Calculated properties

monoclinic AuPd4Pt3 in C2/m was studied in DFT-r2SCAN, where its plasma frequency equals 4.68 eV, its RMS Fermi velocity equals 3.00 ×10⁵ m/s, its electrical resistivity times electron MFP equals 8.80 ×10⁻¹⁶ Ω m², its minimum plasma frequency equals 4.46 eV, its largest intraband plasma frequency equals 4.95 eV and its ρ_0λ along the best axis equals 7.96 ×10⁻¹⁶ Ω m².
rhombohedral CHf2 in R-3m was studied in DFT-r2SCAN, where its plasma frequency equals 4.19 eV, its RMS Fermi velocity equals 3.95 ×10⁵ m/s, its electrical resistivity times electron MFP equals 12.6 ×10⁻¹⁶ Ω m², its minimum plasma frequency equals 3.64 eV, its largest intraband plasma frequency equals 4.44 eV and its ρ_0λ along the best axis equals 11.6 ×10⁻¹⁶ Ω m².
orthorhombic IrMn3 in Cmcm was studied in DFT-r2SCAN, where its plasma frequency equals 2.51 eV, its RMS Fermi velocity equals 2.81 ×10⁵ m/s, its electrical resistivity times electron MFP equals 24.6 ×10⁻¹⁶ Ω m², its minimum plasma frequency equals 2.34 eV, its largest intraband plasma frequency equals 2.70 eV and its ρ_0λ along the best axis equals 21.2 ×10⁻¹⁶ Ω m².
orthorhombic PdPtRuTa in Pmmm was studied in DFT-r2SCAN, where its plasma frequency equals 4.50 eV, its RMS Fermi velocity equals 4.19 ×10⁵ m/s, its electrical resistivity times electron MFP equals 11.6 ×10⁻¹⁶ Ω m², its minimum plasma frequency equals 3.85 eV, its largest intraband plasma frequency equals 5.55 eV and its ρ_0λ along the best axis equals 6.99 ×10⁻¹⁶ Ω m².